compound  space group  system  functional  result
ZrNb6C2N5  Imm2  -  TM  volume 11.0 Å³/atom
corundum-type Mg4Ta2O9  P-3c1  +3% biaxial (11-20) strain at constant perpendicular cell length  PBEsol  electron effective mass 1.23 m_e